When Sn on the Zr site (SnZr) in monoclinic zirconium dioxide (space group P21/c, no. 14) (charge +1, spin 1/2, about C1 symmetry, nucleus: O with 3 Zr at 2.04 to 2.18 Å, 2.87 Å from the atom with the most spin) is calculated with HSE06, the integrated p spin density inside the atomic PAW sphere is 0.035 electrons. When Al on Hf's site next to interstitial H in monoclinic HfO2 (space group P21/c) (charge +1, spin 1/2, about C1 symmetry, nucleus: O with 3 Hf at 2.13 to 2.20 Å, with the most spin) is calculated with HSE06 (remark: a lower, rearranged state exists), the integrated p spin density inside the atomic PAW sphere is 0.625 electrons. When an O–Ge defect pair (O_i–Ge_Si) in alpha-quartz silica (charge +2, spin 1, about C1 symmetry, nucleus: O with 1 Si at 1.64 Å and 1 Ge at 1.72 Å, 2.61 Å from the atom with the most spin) is calculated with HSE06, the integrated p spin density inside the atomic PAW sphere is 0.014 electrons. When a F–F defect pair (F_i–F_i) in IGZO (space group P2/m, no. 10) (Ga and Zn ordered in rows, charge -1, spin 1/2, about Cs symmetry, nucleus: O with 2 Ga at 1.91 Å and 1 Zn at 2.24 Å, part of the defect and with the most spin) is calculated with HSE06 (remark: this charge is never the stable one), the integrated p spin density inside the atomic PAW sphere is 0.653 electrons. We ran HSE06 on interstitial Ta in beta-Si3N4 (space group P63/m) (charge -2, spin 1/2, about C1 symmetry, nucleus: N with 3 Si at 1.70 to 1.82 Å, 3.25 Å from the atom with the most spin) (remark: a lower, rearranged state exists) and found that its integrated p spin density inside the atomic PAW sphere is 0.008 electrons. We ran HSE06 on a H–vacancy defect pair (H_i–Vac_Ga) in wurtzite gallium nitride (charge +1, spin 3/2, about Cs symmetry, nucleus: N with 4 Ga at 1.94 to 1.96 Å, 2.99 Å from the atom with the most spin, mean of 4 alike) (remark: a state with opposed spins is lower; the ground state is unsure) and found that its integrated p spin density inside the atomic PAW sphere is 0.032 electrons. We ran HSE06 on a vacancy of Al in θ-Al2O3 (space group C2/m) (charge +2, spin 3/2, on the Al site with 4 O at a mean 1.77 Å, about C1 symmetry, nucleus: O with 1 O at 1.32 Å and 1 Al at 2.16 Å, 6.36 Å from the atom with the most spin) (remark: a lower, rearranged state exists; the state is in doubt; the ground state is unsure) and found that its integrated p spin density inside the atomic PAW sphere is 0.530 electrons. When a H–H defect pair (H_i–H_i) in hexagonal lanthana (space group P-3m1, no. 164) (charge -1, spin 1/2, about C2 symmetry, nucleus: O with 4 La at 2.36 to 2.45 Å and 1 H at 2.46 Å, 2.46 Å from the atom with the most spin, mean of 2 alike) is calculated with HSE06 (remark: this charge is never the stable one), the integrated p spin density inside the atomic PAW sphere is 0.050 electrons. When a silicon–nitrogen divacancy (VSi–VN) in sinoite (disilicon dinitride oxide) (charge +1, spin 1, about C1 symmetry, nucleus: O with 2 Si at 1.62 to 1.63 Å, 2.62 Å from the atom with the most spin) is calculated with HSE06, the integrated p spin density inside the atomic PAW sphere is 0.035 electrons. We ran HSE06 on a Si–N defect pair (SiIn–NO) in c-indium(III) oxide (charge +1, spin 1/2, on the In site with 6 O at a mean 2.19 Å, about C1 symmetry, nucleus: N with 3 In at 2.08 to 2.14 Å, part of the defect and with the most spin) (remark: this charge is never the stable one) and found that its integrated p spin density inside the atomic PAW sphere is 0.579 electrons. We ran HSE06 on Cu on the Ti site (CuTi) in rutile titanium dioxide (space group P42/mnm, no. 136) (charge +2, spin 5/2, about C1 symmetry, nucleus: O with 1 Cu at 1.97 Å and 2 Ti at 2.13 to 2.16 Å, 1.97 Å from the atom with the most spin, mean of 3 alike) (remark: a lower, rearranged state exists) and found that its integrated p spin density inside the atomic PAW sphere is 0.830 electrons. We ran HSE06 on a vacancy–Cu defect pair (VO–CuZn) in wurtzite zinc oxide (charge +2, spin 1/2, about Cs symmetry, nucleus: O with 1 Cu at 1.85 Å and 3 Zn at 1.97 to 2.02 Å, 1.85 Å from the atom with the most spin, mean of 2 alike) and found that its integrated p spin density inside the atomic PAW sphere is 0.058 electrons.